The (10-11) surface of trigonal CaBe2P2 (P-3m1) was studied in r²SCAN, where its surface energy equals 0.53 J/m².